Relaxed structures from a DFT study of the reaction Al(CH3)2Cl* → Al(CH3)2* + Cl* on Al-terminated RuAl(100) precovered with 1.9 tmm per nm²

They can include metastable forms and reference structures, such as a clean host or a free molecule. Learned potentials proposed many of the starting structures, and made any amorphous part.

A slab (Al48C8H12Ru36), relaxed in rev-vdW-DF2 with the first 48 atoms held:
104
Lattice="10.7907 0 0 -4.1503 9.9606 0 0 0 25" pbc="T T F"
Al 0 0 6
Al 4.15 0.83 6
Al 8.3 1.66 6
Al 1.66 2.49 6
Al 5.81 3.32 6
Al -0.83 4.15 6
Al 3.32 4.98 6
Al 7.471 5.81 6
Al 0.83 6.64 6
Al 4.98 7.471 6
Al -1.66 8.3 6
Al 2.49 9.131 6
Ru 2.075 0.415 7.496
Ru 6.225 1.245 7.496
Ru -0.415 2.075 7.496
Ru 3.735 2.905 7.496
Ru 7.886 3.735 7.496
Ru 1.245 4.565 7.496
Ru 5.395 5.395 7.496
Ru -1.245 6.225 7.496
Ru 2.905 7.056 7.496
Ru 7.055 7.886 7.496
Ru 0.415 8.716 7.496
Ru 4.565 9.546 7.496
Al 0 0 8.993
Al 4.15 0.83 8.993
Al 8.3 1.66 8.993
Al 1.66 2.49 8.993
Al 5.81 3.32 8.993
Al -0.83 4.15 8.993
Al 3.32 4.98 8.993
Al 7.471 5.81 8.993
Al 0.83 6.64 8.993
Al 4.98 7.471 8.993
Al -1.66 8.3 8.993
Al 2.49 9.131 8.993
Ru 2.075 0.415 10.489
Ru 6.225 1.245 10.489
Ru -0.415 2.075 10.489
Ru 3.735 2.905 10.489
Ru 7.886 3.735 10.489
Ru 1.245 4.565 10.489
Ru 5.395 5.395 10.489
Ru -1.245 6.225 10.489
Ru 2.905 7.056 10.489
Ru 7.055 7.886 10.489
Ru 0.415 8.716 10.489
Ru 4.565 9.546 10.489
Al 0.022 0.016 11.99
Al 4.135 0.787 12.002
Al 8.305 1.676 11.981
Al 1.65 2.476 11.984
Al 5.827 3.308 11.975
Al -0.853 4.131 11.979
Al 3.313 4.995 11.956
Al 7.477 5.818 11.97
Al 0.835 6.648 11.973
Al 4.99 7.446 11.975
Al -1.649 8.325 11.994
Al 2.475 9.149 11.987
Ru 3.741 2.872 13.442
Ru 4.582 9.52 13.442
Ru 1.23 4.548 13.498
Ru 5.405 5.365 13.491
Ru -1.239 6.226 13.509
Ru 2.921 7.107 13.526
Ru 7.035 7.918 13.536
Ru 2.04 0.449 13.607
Ru 6.189 1.255 13.557
Ru -0.363 2.067 13.579
Ru 7.838 3.736 13.557
Ru 0.466 8.716 13.576
Al 8.3 1.643 14.715
Al 3.319 4.983 14.678
Al -0.845 4.138 14.791
Al 7.458 5.831 14.772
Al 0.859 6.625 14.788
Al -1.66 8.311 14.772
Al 4.995 7.391 14.925
Al 4.143 0.774 14.965
Al 1.775 2.546 15.032
Al 5.686 3.31 15.021
Al 2.619 9.195 15.016
Al 6.537 9.952 15.036
C 4.087 0.92 17.094
C 2.473 2.785 17.059
C 4.989 3.22 17.059
C 4.972 7.498 17.054
C 3.338 9.351 17.055
C 5.843 9.813 17.075
C 3.848 2.322 17.161
C 4.716 8.899 17.152
H 2.327 3.841 17.329
H 3.261 0.266 17.398
H 7.345 0.438 17.36
H 5.067 0.572 17.434
H 9.765 0.881 17.386
H 4.776 4.256 17.357
H 4.159 6.832 17.367
H 5.962 7.16 17.383
H 1.772 2.147 17.619
H 5.872 2.839 17.596
H 2.641 8.693 17.595
H 6.733 9.434 17.601
